DFT results

Compound & System & Method & Remark & Transition-state energy relative to the adsorbed reactant [eV] & Transition-state energy relative to the separately adsorbed products [eV] & Energy of the activated complex relative to the reactant in the gas phase [eV] \\
\hline
dissociation step H$_2$(a) → 2 H(a) over Mo(110) with an adlayer of 12.5 NH per nm² & supercell area of 1.12 nm² & r2SCAN+rVV10//rev-vdW-DF2 & the same calculation in rev-vdW-DF2 missed its lab check on clean surfaces' barriers; the top lies below the separated reactants or products & -0.05 & 0.79 & -0.17 \\